Relaxed structures from a DFT study of the reaction IrH(PF3)4* → IrH(PF3)3* + PF3* on Ir(111) precovered with 5.6 NH per nm²

They can include metastable forms and reference structures, such as a clean host or a free molecule. Learned potentials proposed many of the starting structures, and made any amorphous part.

A slab (H9Ir150N9), relaxed in rev-vdW-DF2 with the first 100 atoms held:
168
Lattice="13.643 0 0 -6.8215 11.8152 0 0 0 30" pbc="T T F"
Ir 1.364 0.788 6
Ir 4.093 0.788 6
Ir 6.821 0.788 6
Ir 9.55 0.788 6
Ir 12.279 0.788 6
Ir 0 3.151 6
Ir 2.729 3.151 6
Ir 5.457 3.151 6
Ir 8.186 3.151 6
Ir 10.914 3.151 6
Ir -1.364 5.514 6
Ir 1.364 5.514 6
Ir 4.093 5.514 6
Ir 6.822 5.514 6
Ir 9.55 5.514 6
Ir -2.729 7.877 6
Ir 0 7.877 6
Ir 2.729 7.877 6
Ir 5.457 7.877 6
Ir 8.186 7.877 6
Ir -4.093 10.24 6
Ir -1.364 10.24 6
Ir 1.364 10.24 6
Ir 4.093 10.24 6
Ir 6.822 10.24 6
Ir 0 0 8.228
Ir 2.729 0 8.228
Ir 5.457 0 8.228
Ir 8.186 0 8.228
Ir 10.914 0 8.228
Ir -1.364 2.363 8.228
Ir 1.364 2.363 8.228
Ir 4.093 2.363 8.228
Ir 6.822 2.363 8.228
Ir 9.55 2.363 8.228
Ir -2.729 4.726 8.228
Ir 0 4.726 8.228
Ir 2.729 4.726 8.228
Ir 5.457 4.726 8.228
Ir 8.186 4.726 8.228
Ir -4.093 7.089 8.228
Ir -1.364 7.089 8.228
Ir 1.364 7.089 8.228
Ir 4.093 7.089 8.228
Ir 6.821 7.089 8.228
Ir -5.457 9.452 8.228
Ir -2.729 9.452 8.228
Ir 0 9.452 8.228
Ir 2.729 9.452 8.228
Ir 5.457 9.452 8.228
Ir 0 1.575 10.456
Ir 2.729 1.575 10.456
Ir 5.457 1.575 10.456
Ir 8.186 1.575 10.456
Ir 10.914 1.575 10.456
Ir -1.364 3.938 10.456
Ir 1.364 3.938 10.456
Ir 4.093 3.938 10.456
Ir 6.822 3.938 10.456
Ir 9.55 3.938 10.456
Ir -2.729 6.301 10.456
Ir 0 6.301 10.456
Ir 2.729 6.301 10.456
Ir 5.457 6.301 10.456
Ir 8.186 6.301 10.456
Ir -4.093 8.665 10.456
Ir -1.364 8.665 10.456
Ir 1.364 8.665 10.456
Ir 4.093 8.665 10.456
Ir 6.821 8.665 10.456
Ir -5.457 11.027 10.456
Ir -2.729 11.027 10.456
Ir 0 11.027 10.456
Ir 2.729 11.027 10.456
Ir 5.457 11.027 10.456
Ir 1.364 0.788 12.684
Ir 4.093 0.788 12.684
Ir 6.821 0.788 12.684
Ir 9.55 0.788 12.684
Ir 12.279 0.788 12.684
Ir 0 3.151 12.684
Ir 2.729 3.151 12.684
Ir 5.457 3.151 12.684
Ir 8.186 3.151 12.684
Ir 10.914 3.151 12.684
Ir -1.364 5.514 12.684
Ir 1.364 5.514 12.684
Ir 4.093 5.514 12.684
Ir 6.822 5.514 12.684
Ir 9.55 5.514 12.684
Ir -2.729 7.877 12.684
Ir 0 7.877 12.684
Ir 2.729 7.877 12.684
Ir 5.457 7.877 12.684
Ir 8.186 7.877 12.684
Ir -4.093 10.24 12.684
Ir -1.364 10.24 12.684
Ir 1.364 10.24 12.684
Ir 4.093 10.24 12.684
Ir 6.822 10.24 12.684
Ir -1.367 11.813 14.849
Ir -0.001 0.009 14.897
Ir 2.724 0.005 14.925
Ir 4.083 2.346 14.914
Ir 6.82 2.35 14.895
Ir -1.354 2.364 14.927
Ir 1.354 2.373 14.892
Ir 9.561 2.358 14.896
Ir -2.724 4.74 14.893
Ir 0.008 4.721 14.903
Ir 2.723 4.724 14.893
Ir 5.46 4.737 14.884
Ir 8.188 4.725 14.882
Ir -4.081 7.084 14.909
Ir -1.352 7.091 14.907
Ir 1.355 7.097 14.929
Ir 4.086 7.095 14.923
Ir 6.824 7.105 14.904
Ir -0.007 9.448 14.925
Ir 2.731 9.449 14.878
Ir 8.183 9.448 14.911
Ir -2.726 9.46 14.899
Ir 5.452 9.458 14.927
Ir 1.365 11.805 14.917
Ir 4.095 11.804 14.922
Ir 2.713 1.568 17.098
Ir 8.217 1.593 17.067
Ir 10.86 1.613 17.131
Ir 4.187 3.941 17.058
Ir 6.826 3.942 17.072
Ir 9.503 3.912 17.069
Ir -1.425 3.951 17.113
Ir 5.458 6.243 17.129
Ir 8.186 6.244 17.076
Ir 2.741 6.256 17.108
Ir -4.082 8.652 17.12
Ir 1.324 8.695 17.131
Ir -5.381 10.977 17.129
Ir -0.024 11.037 17.134
Ir -2.75 11.061 17.143
Ir 2.695 11.05 17.141
Ir 0.001 1.644 17.245
Ir 5.471 1.638 17.174
Ir 6.879 8.6 17.245
Ir -1.339 8.669 17.162
Ir 4.049 8.66 17.223
Ir 1.414 3.913 17.256
Ir -2.801 6.277 17.264
Ir 0.031 6.338 17.301
Ir 5.44 11.058 17.264
N 5.455 0.032 18.39
N 12.189 0.887 18.445
N -1.4 5.441 18.444
N 5.443 7.769 18.418
N -2.747 7.954 18.429
N 2.637 9.498 18.432
N 6.909 10.248 18.418
N 1.459 2.305 18.487
N 1.472 5.531 18.474
H 5.469 0.038 19.413
H 5.458 7.741 19.442
H 6.929 10.255 19.443
H 12.169 0.903 19.469
H 1.486 2.303 19.513
H -1.415 5.416 19.469
H 1.506 5.535 19.498
H -2.774 7.951 19.453
H 2.6 9.521 19.456
